Computed values

## substitutional Si on an In site with added H near the amorphous HfO2/amorphous In3GaZn2O8 interface, at a depth of 3.3 Å in amorphous In3GaZn2O8 from interface 1
HISS results
remark: one site in one model; shallow levels aren't counted
most stable charge state over the full E_F range of the a-In3GaZn2O8 bandgap: 2 e